Calculated properties

- Ti3TlN (Pm-3m): r²SCAN mean Bader charge (Ti) 1.25 e, mean Bader charge (Tl) -1.72 e, mean Bader charge (N) -2.02 e
- Pt7CuBi2Sb2 (platinum copper bismuth antimonide) (I4/mmm): r²SCAN mean Bader charge (Pt) -0.49 e, mean Bader charge (Cu) 0.51 e, mean Bader charge (Bi) 0.68 e, mean Bader charge (Sb) 0.78 e